DFT results

Compound & System & Theory & Remark & ¹⁷O QCC (C_Q) [MHz] \\
\hline
reduced-density amorphous InGaZnO$_{4}$ (ρ = 5.24 g cm⁻³) & O atom (bonded to 1 In, 2 Ga and 1 Zn; 2.98 Å from the defect) at an O vacancy (charge +2; the missing O was bonded to 1 In and 2 Zn; nearest metals Zn at 2.2 Å, In at 2.4 Å, Zn at 3.0 Å, Ga at 3.1 Å and Ga at 3.2 Å) & HSE06 on r2SCAN geometries & such values missed their lab check; a learned potential made the glass & -2.52 \\